DFT results

DFT (r2SCAN) predicts that Bi substituting for Pb in NaPbIrH6 [F-43m] (1 in 4) (remark: doubtful) has a cell spin magnetic moment of 0.333 Bohr magnetons and a largest on-site spin moment of 0.060 Bohr magnetons.
PET-OMat-S (machine-learned potential) gives HfCoNiGa [F-43m, #216] a formation energy of -0.49 eV/atom.
SOGGA gives Sn substituting for As (site 1 of 2) in In7N2P3As2 [Cm, #8] (doped with 25% tin) (remark: doubtful) a cell spin magnetic moment of 0.303 Bohr magnetons and a largest on-site spin moment of 0.059 Bohr magnetons.
r²SCAN+SOC predicts that a neutral Ga-on-Pt antisite in Ti3Pt2Ga [P4/mmm] (24-atom cell, from the pure elements) has a defect formation energy of 0.78 eV.
DFT-PBEsol predicts that CsFeF4 [P4/nmm] (remark: not the ground state) has a largest on-site spin moment of 4.175 Bohr magnetons.
DFT (LDA) predicts that a (0001)-oriented film of CaY3 (thickness ≈ 11 Å, indexed as {0001} in the underlying hexagonal cell) has a work function of 3.34 eV.
vdW-DF2 gives PtPd3Te8 [P-3m1] a density of states within about 0.4 eV of the Fermi energy of 0.462 states/eV per atom.
SCAN+rVV10 predicts that ScCo [Pm-3m] (remark: doubtful: the moment doesn't fit the electron count, so bands are partly filled on this k-mesh) has a largest on-site spin moment of 1.100 Bohr magnetons.
optPBE-vdW gives Nb8Ni3Pt [C2/m, #12] a formation energy of -0.20 eV/atom.
hybrid DFT (HSE06) gives Zr2Ni2InSb [I-42d, #122] a volume of 18.8 Å³/atom.
DFT-PBEsol gives the (100) facet of PtSnS [Pca21, #29] (9.2 Å thick layer) a γ_surf of 1.11 J m⁻².
DFT (r2SCAN) gives Fe substituting for Cu in Hf3Cu2Zn3 [P-62m] (1 in 6) an energy of substitution of -0.06 eV.
DFT (r2SCAN) gives the (10-10) facet of Sc3CuZn3Si2 [P-62m, #189] (22.1 Å thick layer) a density of states within about 0.2 eV of the Fermi energy of 0.351 states/eV per atom.
PBEsol+SOC gives the (10-10) facet of Y3MnAl3Si2 [P-62m, #189] (5.9 Å thick layer) (remark: not the ground state) a γ_surf of 1.57 J m⁻².
PBEsol+DMFT predicts that ScZnCrO4 [Imma, #74] has a maximum PM-phase persistent d-shell moment of 2.905 Bohr magnetons and a largest instantaneous d-electron local moment of 3.049 Bohr magnetons.
PBEsol+SOC gives H substituting for O in double perovskite Sr2AlTaO6 [Fm-3m, #225] (1 in every 24 substituted) (remark: doubtful: the moment doesn't fit the electron count, so bands are partly filled on this k-mesh) a cell spin magnetic moment of 0.900 Bohr magnetons, a largest on-site spin moment of 0.430 Bohr magnetons and a magnitude of the largest atomic orbital magnetic moment of 0.330 Bohr magnetons.
sX-LDA predicts that the (11-20) facet of Be2Zn3Se5 [R3m, #160] (5.8 Å thick layer) (remark: doubtful: it includes the strain energy of another functional's geometry) has a γ_surf of 0.52 J m⁻².
EAM (force field) predicts that Ti6Ta2Mo [P-3, #147] (remark: doubtful) has a lowest optical-branch frequency at the BZ center (negative for an imaginary mode) of 46.63 cm⁻¹.
hybrid DFT (HSE06) gives the (10-10) facet of Au3Cu [R-3m, #166] (8.2 Å thick layer) a theoretical bandgap energy of 0.00 eV. When bulk Au3Cu (ordered L1_2, Pm-3m) is measured, the band gap is 0 eV (metallic, no gap).
DFT-PBEsol predicts that B substituting for Ga in InGaAs2 [R-3m, #166] (1 in every 7 substituted) has a length of lattice vector a of 3.892 angstrom, a length of lattice vector c of 19.00 angstrom, a ⟨dNN⟩ (dopant site, 6-fold coordination) of 2.470 angstrom and a lattice volume change on a per-atom basis of 1.667 %.
hybrid DFT (HSE06) gives a neutral vacant Sr site in SrLaY2Co [P4/mmm, #123] (30-site supercell, all Δμ = 0 relative to the elemental phases) (remark: doubtful: it includes the strain energy of another functional's geometry) a defect formation energy of 1.11 eV.
SevenNet-l3i5 (machine-learned potential) predicts that a neutral Al-on-Cu antisite in CuCdAlS3 [Cm] (36-atom cell, from the pure elements) has a defect formation energy of -0.22 eV.
SevenNet-l3i5 (machine-learned potential) gives Cs2AgRhF6 [Fm-3m] a longitudinal wave velocity of the polycrystalline aggregate of 3.024 km/s, a polycrystalline shear wave velocity of 1.188 km/s and a θD^el of 152.0 K.
rVV10 gives Br substituting for S in Sb2SSe2 [R3m] (1 in 7) a theoretical energy gap between occupied and unoccupied states of 0.000 eV.
DFT-PBEsol gives Mg2CdS2Te [Cm, #8] a volume of 20.8 Å³/atom.
r²SCAN+rVV10 predicts that W2Mo3Se10 [Cm, #8] has a theoretical smallest direct gap of 1.492 eV. When Mo0.6W0.4Se2 (alloy, P63/mmc) is measured, the smallest direct gap is 1.55 eV (single crystal, 300 K, A exciton transition energy, exciton binding not added, piezoreflectance).
HSE03 predicts that a sheet of SbVS4 [C2/m] (1 layer) has a magnetic moment of 0.33 μ_B/atom.
EV93 gives Lu2Zr2O7 [C2/m, #12] an orientationally averaged effective hole mass (harmonic average) of 2.019 mₑ.
DFT-PBEsol predicts that neutral interstitial H in AlGa [R-3m, #166] (32-atom supercell under -1.5% (0001) biaxial strain ({111} of the parent cubic lattice)) has a density of states within about 0.4 eV of the Fermi energy of 0.387 states/eV per atom.
DFT (r2SCAN) predicts that a two-dimensional crystal of TiP2O6F2 [P-3m1, #164] (1 ML) has an electron affinity (EA) of 5.27 eV.
hybrid DFT (HSE06) gives a neutral S-on-Sn antisite defect (next to 3 S and 3 Te) in TiSn3S4Te4 [Cm, #8] (supercell of 24 atoms) a theoretical largest energy gap near the Fermi level of 0.225 eV and a theoretical energy gap between occupied and unoccupied states of 0.225 eV.
mBEEF predicts that Ge substituting for P (next to 1 Ga and 3 In) in In4GaP2As3 [P1, #1] (1 in every 6 substituted) (remark: doubtful: it includes the strain energy of another functional's geometry) has an energy of substitution of 1.49 eV.